First-principles data

| Crystal | Symmetry | Case | Method | Remark | Result |
|---|---|---|---|---|---|
| a-Al2O3 | - | one Ar atom, lowest-energy site in one cell, centered 2.31 Å from the nearest atom of the pristine glass, shortest contact Ar–O 2.54 Å | PBE0-D3(BJ) on r²SCAN+rVV10 geometries | not checked against measurements; a learned potential made the glass | binding energy of the dissolved species in the host (free gas as zero, negative if bound) 1.13 eV |
| TiAlN2 | I41/amd, no. 141 | O bound to the Al vacancy, O next to 2 Al and 3 Ti and 1 N, host N displaced off the lattice sites, including the vacancy's formation, O taken from H2O with release of H2, removed Al referred to the pure element | RPBE on rescaled r²SCAN geometries | not checked against measurements; a site further from the vacancy may bind it more | solution energy E_sol excluding zero-point energy 4.16 eV; solution energy including r2SCAN zero-point energy 3.96 eV |
| C96H54 model of a-C:H at 36 at% H | - | one NO molecule, lowest-energy site in one cell, centered 2.25 Å from the nearest atom of the pristine glass, shortest contact O–H 2.31 Å | r²SCAN+rVV10 | not checked against measurements; the glass is a bond-switching model; the search can miss sites where the gas takes an electron or reacts | binding energy of the dissolved species in the host (free gas as zero, negative if bound) -0.34 eV; ZPE correction to the solution energy 0.03 eV |
| amorphous SiBCN with 8 at.% H (Si28B24N54C8H10 model) | - | one Kr atom, lowest-energy site in one cell, centered 2.6 Å from the nearest atom of the pristine glass, shortest contact Kr–H 2.64 Å | r²SCAN+rVV10 | not checked against measurements; the glass is a bond-switching model | binding energy of the dissolved species in the host (free gas as zero, negative if bound) -0.04 eV; ZPE correction to the solution energy 0.02 eV |
| added Rh atom in a-Ru37Ta37N26 | - | largest interstitial voids as initial sites, relaxed, arithmetic mean over sites | RPBE on r²SCAN geometries | not checked against measurements; a learned potential made the glass | E_sol (ref. bulk Rh) 0.70 eV |
| Cu (copper) | Fm-3m, no. 225 | B–vacancy complex, B coordinated by 12 Cu, vacancy formation energy included, relative to α-rhombohedral boron | r²SCAN+rVV10 on rescaled r²SCAN geometries | not checked against measurements | solution energy E_sol excluding zero-point energy 1.75 eV |
| added Cu atom in borophosphosilicate glass, 3 B + 2 P per 14 Si | - | charge state q = 0, lowest-energy site per supercell, averaged over supercells | r²SCAN+rVV10 on r²SCAN geometries | not checked against measurements; the glass is a bond-switching model | E_sol (ref. bulk Cu) 2.81 eV; solution energy referenced to the isolated Cu atom -1.32 eV |
| W2C (tungsten semicarbide) | P-31m, no. 162 | H bound to the C vacancy, symmetry-distinct C site of lowest energy, H–W coordination number 6, vacancy creation included, H2 gas and elemental C as reservoirs | DFT-r2SCAN | not checked against measurements | solution energy E_sol excluding zero-point energy 0.20 eV; zero-point-corrected energy of solution ΔE_sol 0.21 eV |
| extra Ca atom in H-free amorphous silicon oxycarbide with 9% C | - | +2 charge state, Fermi level at the middle of the gap, averaged over supercells using the most stable site in each | HSE06 on r²SCAN geometries | not checked against measurements; the glass is a bond-switching model | solution energy referenced to the isolated Ca atom -3.89 eV |
| NiSi (nickel monosilicide) | Pnma, no. 62 | manganese atom occupying a silicon lattice site | DFT-r2SCAN | not checked against measurements | dissolution energy of Mn with elemental bulk Mn and Si as reference states 0.80 eV |
| added Mo atom in a-Zr2Al2O7 | - | charge state q = 0, lowest-energy site per supercell, averaged over supercells | PBEsol on r²SCAN geometries | not checked against measurements; a learned potential made the glass | E_sol (ref. bulk Mo) 3.33 eV; solution energy referenced to the isolated Mo atom -3.79 eV |
| WN (tungsten mononitride) | Pm-3m, no. 221 | H bound to the W vacancy, H coordination: 3 W, host N off-site, includes vacancy creation, reference states: gaseous H2 for H, pure element for removed W | RPBE on rescaled r²SCAN geometries | not checked against measurements | solution energy E_sol excluding zero-point energy 3.33 eV; solution energy including r2SCAN zero-point energy 3.38 eV |
| added Cu atom in a-W2N | - | largest interstitial voids as initial sites, relaxed, arithmetic mean over sites | RPBE on r²SCAN geometries | not checked against measurements; a learned potential made the glass; the glass settled further at some sites | E_sol (ref. bulk Cu) 0.98 eV |
| NiAl | Pm-3m | Ta on Al's site | RPBE on r²SCAN geometries | not checked against measurements | dissolution energy of Ta with elemental bulk Ta and Al as reference states 1.21 eV |
| an extra Ga atom in amorphous AlN | - | charge +3, Fermi level at mid-gap, mean over cells' lowest sites | r²SCAN+rVV10 on r²SCAN geometries | not checked against measurements; a learned potential made the glass | E_sol (ref. bulk Ga) 2.19 eV; solution energy referenced to the isolated Ga atom -0.84 eV |
| CuAl2 (copper dialuminide) | I4/mcm, no. 140 | platinum atom occupying an aluminum lattice site, rich limits from the elemental reference phases or the onset of spontaneous vacancy formation, neglecting secondary compound phases | PBEsol on r²SCAN geometries | not checked against measurements | Pt impurity formation energy in the Cu-rich limit, referenced to bulk Pt -1.00 eV; Pt impurity formation energy in the Al-rich limit, referenced to bulk Pt -0.74 eV |